DFT results

crystal & space group & system & method & remark & result \\
\hline
Cs3PuCl7 & Cm & - & r2SCAN+U & - & nearest neighbours (Pu–Cl) 2.60 Å; nearest neighbours (Cs–Cl) 3.37 Å \\
GaCuAu$_{2}$ & P4/mmm & - & r2SCAN & - & quadrupole coupling size (Ga) 6.62 MHz; highest NQR line (Ga) 3.31 MHz \\
RuSbO4 & P21/c & 121Sb Mössbauer spectrum & r2SCAN & - & isomer shift against InSb (Sb) 6.04 mm/s; quadrupole coupling (Sb) 3.60 mm/s; field gradient Vzz (Sb) -8.20 ×10²¹ V/m²; field gradient's asymmetry (Sb) 0.18 \\
ZrLaS$_{3}$ & Pnma & - & r2SCAN & - & mean Bader charge (La) 1.88 e; mean Bader charge (Zr) 1.98 e; mean Bader charge (S) -1.29 e \\
Bi$_{3}$Ca$_{4}$Sr$_{2}$O$_{2}$ & I4/mmm & - & r2SCAN+rVV10 & metallic, and in good metals electrons carry most of the heat & bulk over shear modulus 2.19; longitudinal sound speed 3.70 km/s; transverse sound speed 1.98 km/s; mean sound speed 2.21 km/s; Debye temperature 219 K; minimum lattice thermal conductivity 0.47 W/(m K) \\
C$_{2}$H$_{6}$MgO$_{6}$ & Pbca & - & r2SCAN+rVV10 & - & mean Bader basin volume (Mg) 4.6 Å³; mean Bader basin volume (H) 2.9 Å³; mean Bader basin volume (C) 5.9 Å³; mean Bader basin volume (O) 16.0 Å³ \\
SnMg$_{6}$O$_{8}$ & Fm$\bar{3}$m & - & GW (G0W0 from r2SCAN) & - & calculated band gap 6.83 eV \\
Cr$_{3}$Mn$_{2}$NaS$_{8}$ & R3m & - & r2SCAN & - & hole mass (in the ab plane) 1.4 m_e; hole mass (along c) 0.39 m_e \\
SnInMg$_{2}$Ba & P4/nmm & - & r2SCAN & - & volume 29.3 Å³ per atom \\
SnAu$_{2}$As & R$\bar{3}$m & - & r2SCAN & - & states at Fermi level with spin-orbit coupling 0.42 per eV per atom \\
ordered In$_{0.75}$Al$_{0.25}$ & P4/mmm & - & r2SCAN & - & plasma frequency 9.94 eV; rms Fermi velocity 14.7 ×10⁵ m/s; resistivity times mean free path 7.62 ×10⁻¹⁶ Ω m²; lowest plasma frequency 9.93 eV; highest plasma frequency 9.95 eV; resistivity times mean free path along best axis 7.61 ×10⁻¹⁶ Ω m² \\
ordered AgI$_{0.5}$Br$_{0.5}$ & I$\bar{4}$2d & - & r2SCAN+rVV10 & - & mean Bader basin volume (Ag) 25.2 Å³; mean Bader basin volume (I) 43.2 Å³; mean Bader basin volume (Br) 34.6 Å³ \\
Al$_{2}$InHf$_{9}$ & P4/mmm & - & r2SCAN & - & resistivity times mean free path along worst axis 16.8 ×10⁻¹⁶ Ω m² \\
sillenite-type CrBi$_{12}$O$_{20}$ & - & - & r2SCAN+U & - & mean Bader basin volume (Bi) 19.8 Å³; mean Bader basin volume (Cr) 8.1 Å³; mean Bader basin volume (O) 14.2 Å³ \\
Zr3Cu2Zn & Cmmm & - & r2SCAN & - & quadrupole coupling size (Zn) 0.517 MHz; highest NQR line (Zn) 0.148 MHz \\
Ru$_{3}$Ti$_{2}$Hf & P4/mmm & - & r2SCAN & - & states at Fermi level with spin-orbit coupling 0.22 per eV per atom; cohesive energy with spin-orbit coupling 6.43 eV/atom \\